Calculated properties

Formula, Space group, Functional, Log10 of the Kondo temperature in K, "Share of the time for which Ce's 4f shell is empty, in the Kondo model [%]", Mean strength of the 4f shell's mixing over the 3 eV below the Fermi level [meV]
BiSnIn4Ce2, "I4/mmm, No. 139", DFT-PBEsol, 2.0, 3, 80
CeSi2, "I41/amd, No. 141", DFT-PBEsol, 3.0, 13, 96
CeCo2Ge2, I4/mmm, DFT-PBEsol, 3.1, 23, 133
Ni5Ce, "P6/mmm, No. 191", DFT-PBEsol, 4.0, 45, 273
AlNiCe, "P-62m, No. 189", DFT-PBEsol, 3.7, 39, 183
BiGaIn4Ce2, "I4/mmm, No. 139", DFT-PBEsol, 1.9, 3, 75
Rh12Ce4Si, "Im-3m, No. 229", DFT-PBEsol, 4.2, 50, 373
Al5Ni2Ce, "Immm, No. 71", DFT-PBEsol, 1.9, 4, 95
Al2Co15Ce2, "R-3m, No. 166", DFT-PBEsol, 4.0, 45, 238
BiSn5Ce2, "I4/mmm, No. 139", DFT-PBEsol, 2.5, 5, 98